{"formula": "AgO13P4Ta", "sg": "P2_12_12_1, orthorhombic", "case": "interstitial hydrogen atom", "xc": "derived from the study of a defect (r2SCAN, against HSE06's band edges), and from the study of self-trapping (r2SCAN, with the carrier's self-interaction removed)", "cost of replacing a hole by a proton [eV]": -0.20}
{"formula": "La2O4", "sg": "C2/m, monoclinic", "xc": "derived from the study of a defect (r2SCAN, against HSE06's band edges), and from the study of self-trapping (r2SCAN, with the carrier's self-interaction removed)", "cost of replacing a hole by a proton [eV]": -0.42}
{"formula": "Bi7O18Ta3", "sg": "P1, triclinic", "xc": "derived from the study of a defect (r2SCAN, against HSE06's band edges), and from the study of self-trapping (r2SCAN, with the carrier's self-interaction removed)", "cost of replacing a hole by a proton [eV]": -1.05}
{"formula": "Ba2ZnO3", "sg": "C2/c", "case": "interstitial H", "xc": "derived from the study of a defect (r2SCAN, against HSE06's band edges), and from the study of self-trapping (r2SCAN, with the carrier's self-interaction removed)", "cost of replacing a hole by a proton [eV]": -0.98}